Within r²SCAN-D4/SMD//B3LYP-D4, the aqueous cleavage of the Si-N bond of Si(NH2)2F-NHSiH3 (a cluster model of silicon nitride) by H2O2 (keeping its O-O bond) (3 further explicit waters, etchant at 1 mol/L, associative path) (remark: this method missed its lab check; the change with temperature is unreliable; probably overstates the barrier, as another protonated group would leave first; ωB97M-V's Si-N barriers are far below those from measured etch rates) is found to have a decadic logarithm of the Eyring–Polanyi rate per bond in s⁻¹ at 80 °C with etchant at 1 mol dm⁻³ of 6.1. Within RPBE//r²SCAN+rVV10, the ligand transfer F* + BBr3 → Br* + BFBr2, which hands Br to the added Al atom (originally bonded to 5 F) on α-AlF₃(011̄2) with an added AlF₃ monomer (1.92 nm² cell) (remark: not checked against measurements) is found to have an initial-state adsorption energy E_ads (negative values indicate binding) of 0.25 eV, a ΔE_rxn (separated reactants → separated products) of -0.28 eV, a reaction energy with products still adsorbed, relative to the separated reactants of -0.02 eV and a product desorption energy of -0.26 eV. [Pd(H₂O)₄]^2+ + C₂H₃N₃ <=> [Pd(C₂H₃N₃)(H₂O)₃]^2+ + H₂O (aqueous) (ligand, in any protonation state: 1,2,4-triazole) was studied in PBE0-D3(BJ)/SMD//B3LYP-D4 with 12 explicit outer waters (remark: the same calculation in ωB97M-V/SMD missed its lab check; the method's mean absolute error on like measurements is 2.2 log units; a structure keeps a stray imaginary mode), where its log10 of the stability constant at 25 °C equals 9.6. Within HSE06, the B self-interstitial in zinc-blende boron nitride (charge +2, spin 1/2, about C3v symmetry, nucleus: N with 4 B at 1.54 to 1.58 Å, 3.54 Å from the atom with the most spin, mean of 3 alike) (remark: this charge is never the stable one) is found to have a local p-channel spin population (PAW-sphere projection) of 0.002 electrons. oxygen vacancy (V_O) close to the interface between amorphous HfO₂ and amorphous InGa₃Zn₂O₈ (0.7 Å into the amorphous InGa3Zn2O8 from interface 1, at a site bonded to 1 Ga + 1 Hf + 1 Zn) was studied in TASK (remark: one site in one model; one charge is only metastable; the glass itself may hold the carrier; a nearby site is lower; a lower state of another sort isn't counted; includes a wider rearrangement of the stack; not converged with the cell's size; a lower structure may be missing; the same calculation in HSE06 missed its lab check), where its E(+2/+1) − EV, with EV of amorphous InGa₃Zn₂O₈ equals 3.13 eV. perovskite-structured KTaO₃ ((001) film at -1% biaxial strain, space group P4mm, pseudocubic axes a ≤ b) was studied in PBEsol (remark: not checked against measurements; functionals disagree on how polar it is; the cell is polar, so this may be a frozen ferroelectric's response; the soft mode is very sensitive to the pseudopotentials), where its ionic polarization P_ion (nominal charges) equals 9.8 μC/cm². Within HSE06 on r²SCAN geometries, GaAs (space group F-43m) doped with 6.9×10²⁰ cm⁻³ Te occupying 3.12% of the As sublattice (periodic array of neutral dopants, at the undoped r2SCAN lattice, no spin-orbit coupling) (remark: not checked against measurements) is found to have a carrier group velocity at the Fermi surface divided by that of the pristine host band, corrected for the array's zone folding of 1, an unfolded spectral weight at the Fermi wave vector kF of 98 %, a relative Te weight in the band's Fermi-surface states of 1.9 % and a band weight on replaced host atom (undoped, at FS) of 1.3 %. Within r2SCAN, tetragonal (P42/nmc) HfO2 with Gd on 6.25% of the cation sites and compensating vacancies on 1.56% of the O sites (clamped to the polar phase's (001) plane at +1% biaxial strain, in its own lowest orientation, one quasi-random Hf30Gd2O63 cell) (remark: not checked against measurements; the tetragonal cell is distorted, and is tetragonal only on average) is found to have a mean optical dielectric constant of 4.46. Tricarbonyl(trimethylenemethane)ruthenium adsorbed on a full inhibitor layer of pyridine (bound by pyridine → pyridine*; 2.5 per nm²) on bare Ru(0001) (1.57 nm² cell) was studied in rev-vdW-DF2//r²SCAN+rVV10 (remark: not checked against measurements), where its molecular E_ads, negative for exothermic adsorption equals -0.54 eV. The reaction MoOF4 → MoOF3* + F* on disordered RuO₂ layer on Ru(0001), with 3.8 OH per nm² (a model of ruthenium's native oxide) (1.57 nm² cell) was studied in RPBE//r²SCAN+rVV10 (remark: not checked against measurements; its electronic state is in doubt; one patch of a glass that a learned potential made), where its energy of the adsorbed products relative to the separated reactants equals 0.52 eV. Within PBE0-D3(BJ), gaseous [Sc(OSiMe3)3]2 is found to have a molecular dipole of 0.42 D, a HOMO level of -7.57 eV, a calculated H-L gap of 6.66 eV, a vibrational zero-point energy of 1818.5 kJ/mol, a S° at T = 298 K of 1306 J/(mol K) and a harmonic frequency of the strongest IR band of 974 cm⁻¹. ZrO₂ (Pca2₁) doped with Ti at 6.25% of the cation sublattice ((111) film at +1% biaxial strain, one quasi-random Zr30Ti2O64 cell, uniform polarization reversal with the polar and spacer layers swapping roles) was studied in PBEsol (remark: not checked against measurements), where its activation barrier for ferroelectric switching equals 31.7 meV per formula unit, its ΔE between final and initial polarization states, E_final − E_initial, with dopants kept on their original sites equals 0.0 meV per formula unit and its Ps along c (ΔP/2) equals 49.3 μC/cm².